Calculated properties

[r²SCAN+rVV10] a Ga dangling bond (backed by three N) near the interface of HfO2 on GaN(0001), 0.7 Å into the GaN from interface 1, the Ga face, (0001), of GaN against HfO2, total charge 0, reaction: Ga• + NH3 → Ga-NH2 + H (remark: one path at one site in one model; the released atom ends up bonded, not free; the products have a lower arrangement; the end differs between HSE06 and r2SCAN; not checked against measurements): final-state energy relative to the isolated neutral dangling bond and gas-phase NH3 = 0.42 eV